DFT results

We ran GGA-PBEsol on wurtzite MgTe (remark: without LO-TO splitting) and found that its highest zone-center phonon is 262 cm-1.